Compound	Symmetry	Theory	Result
KBrO4 (potassium perbromate)	Pnma, No. 62	r²SCAN shifted to the HSE06 gap	refractive index for 589 nm light polarised parallel to the a-axis 1.67; refractive index along the b axis at 589 nm 1.65; refractive index along the c axis at 589 nm 1.66
La3Au4Ga4	Immm	r²SCAN	shortest Au–Ga bond length 2.56 Å; shortest La–Au bond length 3.28 Å